Calculated properties

Within GGA-PBEsol, a slab cut parallel to the (100) plane of HgSe2Zn (~11 Å thick ({10-10} of the parent hexagonal lattice), outermost Se replaced by Te) is found to have an IP of 4.85 eV.

Within HSE06, a neutral Co monovacancy (V_Co) in rhombohedral Co3GaMg2 (R-3m) (simulation box of 24 atoms) is found to have a N(E) within ~0.4 eV of E_F of 0.244 states/eV per atom, a near-E_F spin polarization of 8.80 %, a net spin magnetisation per cell of 19.62 μ_B and a largest local magnetic moment (spin contribution) of 1.944 μ_B.

Within r²SCAN, Pt at the Ti position (Pt_Ti) in Heusler AlCo2Ti (Fm-3m) (1/8 substitution) (remark: doubtful: two programs disagree under PBEsol) is found to have a net spin magnetisation per cell of 9.999 μ_B.

A neutral C interstitial in V4C3 (Cmmm) (28-atom cell, C-rich) was studied in GGA-PBEsol, where its defect formation enthalpy ΔH_f equals -0.82 eV.

Within HSE06+D3(BJ), TaFeTe2 (P3m1) is found to have a largest local magnetic moment (spin contribution) of 1.841 μ_B.

Within TASK, the (110) face of chalcopyrite As2BeGe (t_film = 11.4 Å) is found to have an electron affinity χ of 4.46 eV.

Within HSE06, the (100) surface of CuGe2As3 (Imm2) (4.0 Å film) is found to have an electron affinity χ of 4.15 eV.

Within HSE06, N at the S position (N_S) in cubic CaPd3S4 (Pm-3n) (1/16 substitution) is found to have a calculated energy gap between occupied and unoccupied states of 0.058 eV, a net spin magnetisation per cell of 1 μ_B and a largest local magnetic moment (spin contribution) of 0.703 μ_B.

The (10-10) surface of ScRh4Ga3 (R-3m) (6.2 Å film) was studied in HSE06 (remark: doubtful: it includes the strain energy of another functional's geometry), where its γ_surf equals 1.93 J/m^2.

tetragonal Br5InK4 (I4/m) was studied in MACE-MPA-0 (machine-learned potential), where its bulk modulus B_0 equals 15 GPa.

ZrMo2B4 (Immm) was studied in HSE06, where its calculated band gap equals 0.00 eV.

Ni at the W position (Ni_W) in scheelite-type BaO4W (I41/a) (1/8 substitution) was studied in GGA-PBEsol, where its calculated widest band gap in the vicinity of the Fermi level equals 2.434 eV and its calculated energy gap between occupied and unoccupied states equals 0.275 eV.

Within HSE06, monoclinic MoNi4Ru3 (Cm) is found to have a N(E) within ~0.4 eV of E_F of 0.750 states/eV per atom.

A neutral Si antisite on the B site (Si_B) (9-fold site) in orthorhombic B2Fe6Si (Immm) (simulation box of 36 atoms) was studied in TM, where its N(E) within ~0.4 eV of E_F equals 0.834 states/eV per atom, its near-E_F spin polarization equals -19.89 %, its net spin magnetisation per cell equals 37.65 μ_B and its largest local magnetic moment (spin contribution) equals 1.983 μ_B.

Within HSE03, the (001) face of orthorhombic Hf4Sc3Zr4 (Immm) (t_film = 17.4 Å) is found to have a work function φ of 3.35 eV.

Within r²SCAN, the (10-11) face of trigonal Mo2Ti (P-3m1) (t_film = 8.9 Å) is found to have a work function φ of 3.86 eV.

A neutral Mn monovacancy (V_Mn) in rhombohedral CrMg2Mn3S8 (R-3m) (simulation box of 28 atoms) was studied in MS-PBEl, where its N(E) within ~0.4 eV of E_F equals 0.329 states/eV per atom, its near-E_F spin polarization equals 10.12 %, its net spin magnetisation per cell equals 20.83 μ_B and its largest local magnetic moment (spin contribution) equals 3.199 μ_B.

Within BLYP, Hf at the Ta position (Hf_Ta) (site 3 of 3) in rhombohedral C5Ta3TiV (R3m) (1/12 substitution) (remark: doubtful: the cells may differ in a second way, such as a distortion that only some of them made, so their differences needn't come from the stated change) is found to have a N(E) within ~0.4 eV of E_F of 0.338 states/eV per atom.

Co at the Sn position (Co_Sn) in stannite Cu2HgSnTe4 (1/4 substitution) was studied in HISS (remark: doubtful: the moment doesn't fit the electron count, so bands are partly filled on this k-mesh), where its calculated widest band gap in the vicinity of the Fermi level equals 0.287 eV, its calculated energy gap between occupied and unoccupied states equals 0.000 eV, its net spin magnetisation per cell equals 1.75 μ_B and its largest local magnetic moment (spin contribution) equals 2.508 μ_B.

Within Hartree-Fock, S at the Te position (S_Te) in cubic TeZn (F-43m) (1/16 substitution) is found to have a calculated widest band gap in the vicinity of the Fermi level of 8.326 eV and a calculated energy gap between occupied and unoccupied states of 8.326 eV. In experiments on undoped TeZn (cubic, F-43m), the band gap is 2.25 eV (300 K).

Within HSE06, the (10-10) face of hexagonal CuGe2Pt3Sc3 (P-62m) (t_film = 17.0 Å) (remark: doubtful: it includes the strain energy of another functional's geometry) is found to have a γ_surf of 1.86 J/m^2.

The (010) face of orthorhombic Ag3CaSr (Cmcm) (t_film = 13.9 Å) was studied in r2SCAN+SOC, where its calculated band gap equals 0.00 eV.

The (10-10) face of trigonal AlAuNiZr (P-3m1) (t_film = 3.7 Å) was studied in WC, where its N(E) within ~0.2 eV of E_F equals 0.813 states/eV per atom.

Within LDA, the (11-20) face of trigonal MgS3SeZn3 (P3m1) (t_film = 5.8 Å) is found to have an IP of 6.26 eV.

Within LDA, a 2D form of rhombohedral Se6TaZr2 (R-3) (1L) (remark: doubtful: it includes the strain energy of another functional's geometry) is found to have a formation energy per atom of -1.07 eV atom⁻¹.

A 2D form of rhombohedral BSe (R-3m) (layer count 2) was studied in r2SCAN+rVV10, where its cleavage energy equals 0.29 J/m^2.

A neutral Cu antisite on the Al site (Cu_Al) in tetragonal AlCrCu (P4/nmm) (simulation box of 24 atoms) was studied in r²SCAN (remark: doubtful: the cells may be in different spin or electronic states, so their differences needn't come from the stated change), where its mean radial shift ⟨Δr⟩ of the defect's first neighbours (negative if inward) equals -0.015 Å and its greatest distance moved by any host atom equals 0.105 Å.

Within MACE-MPA-0 (machine-learned potential), a neutral Au antisite on the Zn site (Au_Zn) in trigonal AuNiRhZn3Zr3 (P3) (27-atom supercell, elemental reference states) is found to have a defect formation enthalpy ΔH_f of -0.04 eV.

Within GGA-PBEsol, a neutral S antisite on the As site (S_As) in tetragonal AsSSc (P4/nmm) (simulation box of 48 atoms) is found to have a calculated energy gap between occupied and unoccupied states of 0.000 eV.

A (101) film of Rh5Zn (about 10 Å thick ({331} on the underlying cubic axes)) was studied in GGA-PBEsol, where its work function φ equals 4.73 eV.

The (10-10) face of rhombohedral CoNi2Zn (R-3m) (t_film = 3.6 Å) was studied in PBEsol+DMFT, where its largest persistent d-electron local moment in the paramagnet equals 1.826 μ_B and its largest instantaneous d-electron local moment equals 1.948 μ_B.

The (010) face of monoclinic Cd4HgS4Se (Cm) (t_film = 8.3 Å) was studied in AM05 (remark: doubtful: it includes the strain energy of another functional's geometry), where its γ_surf equals 0.35 J/m^2.